First-principles data

[HSE06@PBE] monoclinic hafnium zirconium selenide (HfZrSe₄) (space group Pc, monoclinic), +1% (010) biaxial strain: calculated smallest direct gap = 1.948 eV
[revPBE] hexagonal BiAs (bismuth arsenide) (space group P6₃mc, hexagonal): formation energy = 0.04 eV/atom
[DFT-PBEsol] tetragonal indium gallium aluminum phosphide (In₂GaAlP₄) (space group P-4m2, tetragonal): formation energy = -0.33 eV/atom
[revPBE] monoclinic intermetallic IrAgCdSn (space group P2₁, monoclinic), +0.8% (100) biaxial strain: density of states within about 0.2 eV of the Fermi level = 0.239 states/eV per atom
[rev-vdW-DF2] AgInSi (space group I4mm): volume = 19.5 Å³/atom
[DFT-PBEsol] Ti2V2Si3Ge (space group Pm) (remark: doubtful: it includes the strain energy of another functional's geometry): formation energy = -0.57 eV/atom
[HSE06@PBE] orthorhombic GeF₂ (germanium difluoride) (space group P2₁2₁2₁, orthorhombic): calculated smallest direct gap = 5.590 eV
[DFT (LDA)] rhombohedral AuMnC₂O₆ (space group R-3, rhombohedral), pressure: 5 GPa: calculated band gap = 0.00 eV
[DFT-PBEsol] IrRhAl (space group Pmmm): density = 10.86 g/cm³, mean distance to the nearest neighbour = 2.504 Å, lattice constant a = 2.703 Å, lattice constant b = 4.100 Å, lattice constant c = 4.445 Å, mean distance from the Ir site to its 10 nearest neighbours = 2.790 Å
[SevenNet-l3i5 (machine-learned potential)] Zn4Se3Te (space group P3m1): bulk modulus = 52 GPa
[DFT-PBE] rhombohedral Pb₂TeS (space group R-3m, rhombohedral), +3% (0001) biaxial strain: lattice constant a = 4.571 Å, lattice constant c = 21.09 Å, density = 7.493 g/cm³, mean distance to the nearest neighbour = 3.123 Å, shortest distance from S to its first shell of neighbours = 3.072 Å, longest distance from S to its first shell of neighbours = 3.072 Å
[SevenNet-l3i5 (machine-learned potential)] trigonal Ga₂AlAsSb₂ (space group P3m1, trigonal), (0001)-plane biaxial strain: +1.5%, cell clamped out of plane: energy relative to the unstrained cell = 3.558 meV/atom, mean in-plane stress, positive in tension = 1.311 GPa